First-principles data

* ordered Si₀.₅Ge₀.₅(112̄0) slab in P3m1, 6.0 Å thick hydrogen-passivated film: PBE surface energy γ relative to the bulk crystal and gas-phase H₂ 0.221 J/m2
* diamond-cubic Ge in Fd-3m, (111) surface, 16.4 Å film, hydrogen-capped: LDA surface energy γ relative to the bulk crystal and gas-phase H₂ 0.171 J/m2
* 4H-carborundum(101̄0) slab in P6₃mc, 5.3 Å thick hydrogen-passivated film: LDA (remark: doubtful: it includes the strain energy of another functional's geometry) surface energy γ relative to the bulk crystal and gas-phase H₂ -0.153 J/m2